Computed values

amorphous HfO2 with 6.7 OH per nm², surface Hf atom (bonded to 6 O, and to F of the adsorbate; 3.1 Å below the adsorbate-free surface's top heavy atom) beside intact adsorbed SiF4, coverage 0.84 per nm² by r2SCAN ΔSCF on r2SCAN+rVV10 geometries (remark: its lab check passed, but had no case like this; one small patch, and a learned potential made the glass; less sure for a transition metal in a compound) => Hf 4f7/2 binding energy shift relative to the substrate peak 0.72 eV, ΔBE_initial(Hf 4f7/2) vs. substrate peak 0.56 eV, Hf 4f7/2 XPS shift due to final-state effects, measured from the substrate's own peak 0.16 eV